With mBEEF, we obtain for Mg$_{2}$C$_{3}$ (space group C2/m, no. 12) a volume of 10.8 Å³ per atom. Calculations on Zr$_{5}$TiGa$_{2}$C$_{2}$ (space group Amm2, no. 38) with r²SCAN yield a volume of 17.2 Å³ per atom. With SevenNet-0 (machine-learned potential), we obtain for Fe$_{8}$Co (space group I4/mmm, no. 139) a volume of 11.3 Å³ per atom. With PET-OMat-S (machine-learned potential), we obtain for Ag$_{2}$CuAlTe$_{4}$ (space group C2, no. 5) a volume of 29.8 Å³ per atom.